DFT results

| crystal | space group | system | experiment | method | remark | result |
|---|---|---|---|---|---|---|
| Bi1 F3 | Pnma, No. 62 | (100) surface plane, 9.8 Å film | - | PBE | - | ionization potential 7.7 eV |
| Ge2 Te5 Y2 | P-3m1, No. 164 | Al_Ge, 1 in 8 | - | rVV10 | doubtful: the moment doesn't fit the electron count, so bands are partly filled on this k-mesh | net spin magnetic moment per cell 0.555 Bohr magnetons; largest local spin magnetic moment μ_spin 0.111 Bohr magnetons |
| wurtzite SiC | - | (10-10) surface plane, 13.3 Å film, hydrogen-capped | bulk SiC (2H, P63mc): band gap = 3.2 eV | LDA | - | calculated band-gap energy 2.5 eV |
| Ru | - | (10-10) film, about 9 Å thick, with Mo for the outermost Ru | - | PBEsol | - | calculated band-gap energy 0.0 eV |